We ran DFT-r2SCAN on monoclinic Mg<sub>3</sub>Pd<sub>6</sub>Ag<sub>2</sub>Au [C2/m] ((001) biaxial strain, ε<sub>∥</sub> = +1.6%, ε<sub>⊥</sub> = 0) and found that its avg. NN distance r<sub>NN</sub> is 2.779 Å, its min. Ag–1NN distance is 2.773 Å and its maximum distance from Ag to its first-shell neighbors is 2.973 Å. When cubic Fr2KYBr6 [Fm-3m, cubic] is calculated with DFT-HSE06, the theoretical minimum direct band gap is 5.336 eV. When Ta2CrCo [Fm-3m] is calculated with LAK, the ΔH<sub>f</sub> is 0.00 eV per atom. We ran DFT-r2SCAN on cubic Fr<sub>2</sub>MoAgI<sub>6</sub> [Fm-3m] and found that its average electron effective mass is 0.30 m₀. We ran DFT-HSE06 on ScInF6 [Fm-3m] and found that its theoretical minimum direct band gap is 8.303 eV. We ran GAM on rhombohedral Mg<sub>3</sub>Y<sub>2</sub>O<sub>6</sub> [R3m] and found that its average high-frequency dielectric constant is 3.430, its directionally averaged long-wavelength refractive index is 1.852 and its birefringence (n<sub>e</sub> − n<sub>o</sub>) is -0.041. We ran DFT-PBEsol on trigonal Ta<sub>5</sub>W [P-3m1] (at 16 GPa) and found that its mean density of states in a window of roughly ±0.2 eV centred on E<sub>F</sub> is 1.009 states/eV per atom. We ran DFT-PBEsol on orthorhombic AlBN<sub>2</sub> [Pmn2<sub>1</sub>] (at 4 GPa) and found that its average volume per atom is 7.9 Å³ per atom.